BaGaSnSb3 (P21/m); TASK; DOS near EF (about ±0.4 eV): 0.150 states/eV per atom
CaZnAsH (R3̄m), (112̄0) surface plane, 6.1 Å slab; HSE06; calculated bandgap: 1.64 eV
Sr₂HfCoO₆ (I4/mmm), N-on-O substitution (N_O), substitution level 1/18; PBEsol; DOS near EF (about ±0.4 eV): 0.316 states/eV per atom; spin polarization P close to the Fermi level: -62.90 %; total spin moment per cell: 4 Bohr magnetons; largest atomic spin magnetic moment: 0.861 Bohr magnetons
Sr₂Ag₃In₆ (P6̄2m), (101̄0) surface plane, 14.6 Å slab; PET-MAD-S 1.6 (machine-learned potential); surface energy: 0.74 J m⁻²